{"formula": "amorphous InGaZnO4 cooled from the melt at 3 K/ps", "case": "O atom (bonded to 2 Ga and 1 Zn at 1.80 to 1.90 Å), defect-free, melt-quenched sample 4", "xc": "LAK on r2SCAN geometries", "remark": "such values missed their lab check; a learned potential made the glass", "oxygen-17 quadrupolar coupling C_Q [MHz]": 5.12}
{"formula": "low quartz (silicon(IV) oxide)", "case": "F(O)–Ge(Si) pair, charge 0, C1 symmetry, local vibrational mode: the only one, mainly a stretch of Si-F, in a phonon gap", "xc": "PBEsol at r2SCAN's lattice", "remark": "its lab check passed, but had no case like this", "mode frequency (harmonic) [1/cm]": 930}
{"formula": "monoclinic HfO2", "sg": "P21/c", "case": "Mo on Hf's site, charge -2, spin 1, about C1 symmetry, nucleus: Hf with 7 O at 2.03 to 2.25 Å, 3.16 Å from the atom with the most spin", "xc": "PBEsol on HSE06 geometries", "remark": "hardly checked against measurements for such a metal; this charge is never the stable one; the isotropic part lacks core polarization", "¹⁷⁷Hf isotropic hyperfine parameter a_iso [MHz]": 15.3, "¹⁷⁷Hf dipolar HFC A_dip (A∥ = A_iso + 2A_dip) [MHz]": 0.33}
{"formula": "reaction Ru(acac)2(CO)2(g) + 25 O3(g) → Ru(s) + 12 CO2(g) + 25 O2(g) + 7 H2O(g)", "case": "acac: acetylacetonate", "xc": "CCSD(T) with measured sublimation enthalpies", "298 K reaction enthalpy [eV]": -92.56}